Calculated properties

[r2SCAN meta-GGA] Fe₅Ir₇ (space group #65): mean atomic volume = 13 Å³/atom